{"compound": "single Cu adatom on Cu(111) with 25% of the surface-layer atoms replaced by Au", "method": "transition-state theory on PBEsol with r2SCAN+rVV10's prefactor", "remark": "not checked against measurements; the added element's arrangement is assumed", "single-path hopping rate in the most favorable direction at 25 °C [s⁻¹]": 4.8e+07, "single-path hopping rate in the most favorable direction at 100 °C [s⁻¹]": 4e+08, "single-path hopping rate in the most favorable direction at 250 °C [s⁻¹]": 4.5e+09, "single-path hopping rate in the most favorable direction at 400 °C [s⁻¹]": 1.7e+10}
{"compound": "a single Ir adatom on W(100)", "method": "transition-state theory on r2SCAN+rVV10", "remark": "this method missed its lab check on barriers; the slab's magnetism may be an artefact", "single-path hopping rate in the most favorable direction at 25 °C [s⁻¹]": 4.9e-12, "single-path hopping rate in the most favorable direction at 100 °C [s⁻¹]": 2.7e-07, "single-path hopping rate in the most favorable direction at 250 °C [s⁻¹]": 0.069, "single-path hopping rate in the most favorable direction at 400 °C [s⁻¹]": 68}
{"compound": "single Ru adatom on a pseudomorphic Cu overlayer two atomic layers thick on Ru(0001)", "method": "transition-state theory on PBEsol", "remark": "not checked against measurements; the adatom is metastable, as it's lower once it enters or rearranges the surface; the added element's arrangement is assumed; the prefactor is assumed, and may be tenfold off", "single-path hopping rate in the most favorable direction at 25 °C [s⁻¹]": 1.5e+06, "single-path hopping rate in the most favorable direction at 100 °C [s⁻¹]": 3.9e+07, "single-path hopping rate in the most favorable direction at 250 °C [s⁻¹]": 1.8e+09, "single-path hopping rate in the most favorable direction at 400 °C [s⁻¹]": 1.6e+10}
{"compound": "W/Mo(110) (single adatom)", "method": "transition-state theory on r2SCAN+rVV10", "remark": "this method missed its lab check on barriers", "single-path hopping rate in the most favorable direction at 25 °C [s⁻¹]": 1.3, "single-path hopping rate in the most favorable direction at 100 °C [s⁻¹]": 360, "single-path hopping rate in the most favorable direction at 250 °C [s⁻¹]": 210000, "single-path hopping rate in the most favorable direction at 400 °C [s⁻¹]": 7e+06}